Computed values

Q: What does MS2 give for cubic lithium bismuthide?
A: The orientationally averaged effective hole mass (harmonic average) is 0.214 m0.